NMe3 adsorbed on bare Cu(111), molecularly adsorbed at 1.14 per nm² / rev-vdW-DF2 / min. d(N–Cu), adsorbate N to surface Cu: 2.24 angstrom